* Al2InMgSr (space group Imm2), neutral magnesium antisite on the aluminum site (Mg_Al) (8-fold site), 25-atom supercell, referenced to the pure elements: HSE06 hybrid DFT (remark: doubtful: it includes the strain energy of another functional's geometry) E_form 0.2 eV
* OsPbBaO6 (space group P312): DFT-LDA calculated width of the largest electronic gap close to EF 0.568 eV, calculated E_gap (HOMO-LUMO) 0.568 eV
* AgNi4Zr (space group F-43m), gold replacing silver (Au_Ag), sublattice concentration 1/4: AM05 electronic DOS in a window of about ±0.4 eV centered on the Fermi energy 0.781 states/eV per atom
* In2SnMoO8 (space group Cmmm): SCAN+rVV10 hole effective mass mh* harmonically averaged over directions 1.815 m_e
* L10 PtV(110) surface, t_film = 13.2 Å: r2SCAN+SOC specific surface energy 2.8 J/m2
* AlNb4C2As(11-20) surface (space group P-6m2), t_film = 6.4 Å: SevenNet-0 (machine-learned potential) specific surface energy 2.0 J/m2
* AuRh2La2 (space group P4/mbm), neutral vacant gold site (Va_Au), 30-atom supercell, referenced to the pure elements: r2SCAN meta-GGA E_form 1.9 eV
* In2ZnSc (space group Cmcm): mBEEF (remark: doubtful: it includes the strain energy of another functional's geometry) ΔHf -0.4 eV per atom
* ZnPd4Sr2P3 (space group C222), gold replacing palladium (Au_Pd) (site 1 of 3), sublattice concentration 1/12: HSE06 hybrid DFT electronic DOS in a window of about ±0.4 eV centered on the Fermi energy 0.343 states/eV per atom
* SnRhZrLi (space group F-43m), neutral vacant rhodium site (Va_Rh), 32-atom supercell, referenced to the pure elements: r2SCAN+D3(BJ) E_form 4.0 eV
* TaRhP (space group Pnma), (001) surface, 3.6 Å film: vdW-DF2 electronic DOS in a window of about ±0.2 eV centered on the Fermi energy 0.788 states/eV per atom
* Ba3ScRu2O9 (space group P-3m1), neutral O vacancy (next to 1 Ru and 1 Sc), 30-atom cell: r2SCAN meta-GGA electronic DOS in a window of about ±0.4 eV centered on the Fermi energy 0.256 states/eV per atom, spin polarisation of the electronic states near the Fermi level 8.35 %, total spin moment ms of the cell 1.53 μ_B, maximum spin magnetic moment on a single atom 1.786 μ_B
* Cu4CaSbAs (space group Cmmm): r2SCAN meta-GGA mean atomic volume 17 Å3/atom
* SnPd6Cr (space group P4/mmm), neutral vacant palladium site (Va_Pd) (next to 8 Pd and 4 Sn), simulation box of 32 atoms: mBEEF electronic DOS in a window of about ±0.4 eV centered on the Fermi energy 0.891 states/eV per atom, spin polarisation of the electronic states near the Fermi level 38.04 %, total spin moment ms of the cell 13.46 μ_B, maximum spin magnetic moment on a single atom 3.577 μ_B
* Sn3GeSSe7 (space group Cm), Te substituting for Se (site 6 of 7), 1 in 21: r2SCAN+D3(BJ) unit-cell edge length a 14.02 Å, length of lattice vector b 3.762 Å, unit-cell edge length c 13.02 Å, mean distance between the dopant and its 3 nearest neighbours 2.878 Å, change in average atomic volume 1.349 %
* Sn2Ba3O7 (space group Cmmm), chlorine replacing oxygen (Cl_O) (site 4 of 4), sublattice concentration 1/14: DFT (PBEsol) calculated width of the largest electronic gap close to EF 1.113 eV, calculated E_gap (HOMO-LUMO) 0.000 eV